- α-quartz SiO2(0001) slab at a geminal hydroxyl coverage of 9.7 OH/nm², etch step (*O)SiF3 + PF5(g) → *OPF4 + SiF4(g) (PF5 breaking the last Si-O back bond; once the site has reacted with 1 HF), simulation box with 1.44 nm² in-plane area: RPBE//r2SCAN+rVV10 (remark: not checked against measurements; includes a rearrangement after desorption; other bonds change too) energy required to desorb the volatile reaction product -3.69 eV
- Si(001)-(2×1)-Cl surface, reaction SiH4(g) + Cl* → SiH3* + HCl(g) (exchange with a surface group; the two bonds swap partners) at a surface Ge atom next to Si, slab model with a 2.36 nm² lateral cell: HSE06-D3(BJ)//r2SCAN+rVV10 (remark: not checked against measurements; includes a rearrangement after desorption; other bonds change too) E_des (product) -0.11 eV
- Si(100)-(2×1), with one Cl on each dimer atom, etch step (*Si)2(*SiCl)SiCl → the surface without it + SiCl2(g) (SiCl2 leaving, with its neighbour's Cl; biaxially strained by -2%), 1.14 nm² cell: RPBE//r2SCAN+rVV10 (remark: r2SCAN+rVV10 missed its lab check on desorption; for the first to leave a perfect terrace; the product is barely a minimum) energy required to desorb the volatile reaction product -0.18 eV
- β-Si3N4(0001) with 6.0 NH2 and 6.0 NH per nm², reaction N-H* + Ir(acac)3 → N-Ir(acac)2* + Hacac (first ligand exchange), 1.50 nm² cell: r2SCAN+rVV10 (remark: not checked against measurements) E_des (product) 0.91 eV